DFT results

hydroxylated wurtzite ZnO(0001) (5.6 bridging OH/nm²), surface O atom (bonded to H and 2 Zn; accepting an H bond from O; 0.1 Å above the adsorbate-free surface's top heavy atom; one of 2 alike) beside intact adsorbed Hf(NMe2)4, coverage 0.92 per nm² by HSE06 ΔSCF on r2SCAN+rVV10 geometries (remark: its lab check passed, but had no case like this; the slab has an unscreened polarization field; the slab's own field lowers the top's lines by roughly 0.2 eV against the substrate's; a bond of the surface opens) → O 1s BE (vs. E_vac of the adsorbate-free surface, one-point calibration to experiment) 534.04 eV, binding energy offset of the oxygen 1s photoemission peak from the substrate's own peak 0.92 eV
hydroxylated anatase TiO2(001) surface (4.7 terminal OH/nm²), surface O atom (bonded to 2 Ti, and to Si of the adsorbate; 1.1 Å below the adsorbate-free surface's top heavy atom) beside intact adsorbed trisilylamine, coverage 0.78 per nm² by r2SCAN ΔSCF on r2SCAN+rVV10 geometries (remark: its lab check passed, but had no case like this; the real surface's full reconstruction is left out) → O 1s BE (vs. E_vac of the adsorbate-free surface, one-point calibration to experiment) 536.52 eV, binding energy offset of the oxygen 1s photoemission peak from the substrate's own peak 0.87 eV, O 1s BE shift from the substrate line (initial-state part only) 0.15 eV, relaxation contribution to the O 1s chemical shift with respect to the substrate peak 0.72 eV
clean (-111) face of HfO2 in the monoclinic phase, surface O atom (bonded to 2 Hf, and to Si of the adsorbate; 0.1 Å above the adsorbate-free surface's top heavy atom) beside reacted SiMe2Cl2 (split into C2H6ClSi (on Hf and O) and Cl (on Hf)), coverage 0.76 per nm² by r2SCAN ΔSCF on r2SCAN+rVV10 geometries (remark: its lab check passed, but had no case like this; other products may be lower) → O 1s BE (vs. E_vac of the adsorbate-free surface, one-point calibration to experiment) 536.54 eV, binding energy offset of the oxygen 1s photoemission peak from the substrate's own peak 1.05 eV, O 1s BE shift from the substrate line (initial-state part only) 0.36 eV, relaxation contribution to the O 1s chemical shift with respect to the substrate peak 0.69 eV
hydroxylated α-Al2O3(0001) termination with 15.3 μ-OH/nm², surface O atom (bonded to 2 Al, and to Ga of the adsorbate; level with the adsorbate-free surface's top heavy atom; one of 2 alike) beside the adsorbed product of the step O-H* + O-GaEt2* → (O)2GaEt* + C2H6 (earlier: GaEt3 binds at O-H and loses Et as C2H6), coverage 0.73 per nm² by r2SCAN ΔSCF on r2SCAN+rVV10 geometries (remark: its lab check passed, but had no case like this; the product may have lower forms) → O 1s BE (vs. E_vac of the adsorbate-free surface, one-point calibration to experiment) 533.82 eV, binding energy offset of the oxygen 1s photoemission peak from the substrate's own peak -0.42 eV, O 1s BE shift from the substrate line (initial-state part only) -0.63 eV, relaxation contribution to the O 1s chemical shift with respect to the substrate peak 0.21 eV